Task: estimate the r²SCAN+rVV10 result for the reaction Si-O + NH3 → Si-NH2 + H-O of one molecule with one Si-O bond in amorphous MgSiO3 (at one 1.62 Å bond picked as typical, with the attacked Si bonded to 4 O, and the leaving O to 1 Si and 3 Mg at angles of 80°, 128° and 139° to the bond) (remark: this method missed its lab check on reaction energies; a learned potential made the glass; other bonds change too; the search is unsure in glasses with a metal; includes a settling of the glass itself; counted from a lower form of the glass).
Answer: reaction energy (from the free gas and the empty glass, negative if favourable) 1.71 eV

Q: What does LC-ωPBE-D3(BJ)/SMD//B3LYP-D4 give for the aqueous oxidation of the Si-Si bond of SiH2(OH)-Si(GeH3)3 (a cluster model of SiGe) by H2O2 (3 further explicit waters, etchant at 1 mol/L, multistep oxidation) (remark: this method missed its lab check)?
A: The Gibbs energy barrier at 25 °C (largest rise from the reactants or any minimum reached first) is 121.2 kJ/mol and the log10 of the Eyring rate per bond in s⁻¹ (25 °C, 1 mol/L of etchant) is -8.4.

Q: What does optB88-vdW//rev-vdW-DF2 give for CH$_3$CH* → CH$_3$* + CH* on Al-terminated RuAl(100) (remark: not checked against measurements)?
A: The reaction energy (each species adsorbed separately) is 0.16 eV.

Task: estimate the RPBE-D3//r²SCAN+rVV10 result for O$_2$ on α-cristobalite SiO$_2$(101) with 4.9 single silanols per nm² (coverage 0.61 per nm², intact) (remark: the same calculation in r2SCAN+rVV10 missed its lab check).
Answer: adsorption energy (negative if bound) -0.10 eV

Q: What does HSE06 on r²SCAN+rVV10 geometries give for a free-standing (0001) film of 5 cation layers cut from layered hexagonal (P63/mmc) AlN (indexed on a 3.3 × 3.3 × 4.1 Å cell, bare) (remark: not checked against measurements; the k-mesh can miss a band edge)?
A: The ionisation energy (mean of both faces) is 6.19 eV, the electron affinity (mean of both faces) is 1.44 eV and the calculated band gap (counting any surface states) is 4.76 eV.

Task: estimate the B3LYP-D4/C-PCM result for the first transition state in the aqueous cleavage of the Ga-O bond of Ga(OH)2(H2O)-OIn(OH)2(H2O) (a cluster model of an oxide of In, Ga, Zn or Sn, such as IGZO or ITO) by HF with H3O⁺ (3 further explicit waters, etchant at 1 mol/L, its parts already together, a path on which the metal first binds the new group; at this point: Ga-F forms).
Answer: Ga-O distance (bond to the leaving group) 1.889 Å, magnitude of the imaginary frequency 115 cm-1, Ga-F distance (forming bond) 2.592 Å and angle between the forming bond and the bond to the leaving group 66 degrees

Q: What does RPBE on rescaled rev-vdW-DF2 geometries give for the (111) face of rhodium with one hydrogen atom incorporated substitutionally in its first atomic layer (H sits at the side of the vacancy, whose formation is included) (remark: the same calculation in rev-vdW-DF2 missed its lab check on pure metals)?
A: The substitution energy (H taken from gaseous ½ H2, Rh returned to solid Rh) is 0.89 eV and the segregation energy (from the like site 4.3 Å deep, negative if this site is favored) is -0.95 eV.

Task: estimate the LAK on r²SCAN geometries result for a Zn atom (bonded to 3 O; 3.89 Å from the defect) at an O vacancy (charge 0; the missing O was bonded to 2 Ga and 1 Zn; nearest metals Ga at 2.1 Å, Ga at 2.4 Å, Zn at 2.6 Å, In at 3.6 Å and In at 3.6 Å) in low-density non-crystalline InGaZnO$_4$ (mass density 4.75 g/cm³) (remark: such values missed their lab check; a learned potential made the glass).
Answer: quadrupole coupling C_Q of ⁶⁷Zn 49.6 MHz